Simulation summary

At the r²SCAN level, AlBiO3 in C2/m (-1% biaxial strain in the (001) plane) (remark: without LO-TO splitting) shows a highest zone-center phonon frequency of 660 cm⁻¹. Experimentally, BaO (NaCl type, Fm-3m) at ambient pressure has a smallest direct gap of 3.98 eV (single crystal, 2 K, direct gap at X point). At the r²SCAN level, BaO in P63/mmc (at 4 GPa) shows a calculated smallest direct gap of 2.539 eV. At the PET-OMat-S (machine-learned potential) level, ReFeCo in P3m1 shows a volume of 12.7 Å³ per atom. According to Stillinger-Weber (force field), HgZn4SSe4 in R3m (-1% (10-10) biaxial strain) has a volume of 22.9 Å³ per atom. At the HSE06 level, V2Rh in Fd-3m shows a calculated band gap of 0.00 eV. At the r²SCAN level, ordered LaP0.5As0.5 in R-3m shows a shear modulus (Hill average) of 45.73 GPa, a Young's modulus (Hill average) of 113.4 GPa, an elastic constant C11 of 130.1 GPa, an elastic constant C12 of 38.53 GPa, an elastic constant C13 of 49.29 GPa and an elastic constant C33 of 119.5 GPa. According to r²SCAN, CsHO in Cmc2_1 (-3% (001) biaxial strain) (remark: without LO-TO splitting) has a highest zone-center phonon frequency of 3615 cm⁻¹. At the HSE06 level, Ga3Al2AsBi4 in Imm2 (lattice parameters set to Ga3Al2AsSb4 values) shows a density of states within about 0.2 eV of the Fermi level of 0.010 states/eV per atom.